DFT results

formula	symmetry	case	functional	result
Hf2P2S	P-3m1	-	PET-OMat-S+D3(BJ) (machine-learned potential)	lowest Γ-point phonon frequency excluding acoustic modes (imaginary reported as negative) 45.37 cm⁻¹
tetragonal Fe3CoMnNi	P4mm	-	MACE-MPA-0 (machine-learned potential)	lowest Γ-point phonon frequency excluding acoustic modes (imaginary reported as negative) 94.34 cm⁻¹
ScAsSe2Te	-	two-dimensional (2D) nanosheet, lattice fixed to that of ScSbSe2Te	PET-OMAD-S (machine-learned potential)	lowest Γ-point phonon frequency excluding acoustic modes (imaginary reported as negative) 33.00 cm⁻¹
hexagonal diamond Si	P63/mmc	-2.25% (0001) biaxial strain	modified Tersoff (force field)	lowest Γ-point phonon frequency excluding acoustic modes (imaginary reported as negative) 188.8 cm⁻¹
orthorhombic Mg3Zr2O7	Cmc21	-	rigid-ion Morse (force field)	lowest Γ-point phonon frequency excluding acoustic modes (imaginary reported as negative) -25.00 cm⁻¹
B2 CoAl	-	+0.5% (110) biaxial strain	EAM (force field)	lowest Γ-point phonon frequency excluding acoustic modes (imaginary reported as negative) 358.6 cm⁻¹
CdI2-type MgBr2	-	+1% (0001) biaxial strain	LDA	lowest Γ-point phonon frequency excluding acoustic modes (imaginary reported as negative) 97.19 cm⁻¹
tetragonal NaZnAs	P4/nmm	(001) plane strained biaxially by +2.25%, remaining dimensions unchanged	LDA	lowest Γ-point phonon frequency excluding acoustic modes (imaginary reported as negative) 63.89 cm⁻¹
orthorhombic LiCaN	Pnma	+1% (001) biaxial strain	PBEsol	lowest Γ-point phonon frequency excluding acoustic modes (imaginary reported as negative) 132.5 cm⁻¹; relative permittivity ε_r (electronic contribution, averaged over directions) 5.934; orientationally averaged refractive index in the long-wavelength limit 2.436
tetragonal Cs2PbSnI6	P4/mmm	-	PET-OMat-S (machine-learned potential)	lowest Γ-point phonon frequency excluding acoustic modes (imaginary reported as negative) -36.27 cm⁻¹
cubic Ni2VSb	Fm-3m	-	PET-OMat-S (machine-learned potential)	lowest Γ-point phonon frequency excluding acoustic modes (imaginary reported as negative) 100.4 cm⁻¹
tetragonal Li2ZnNb2O7	I4/mmm	-	PBE	lowest Γ-point phonon frequency excluding acoustic modes (imaginary reported as negative) -201.8 cm⁻¹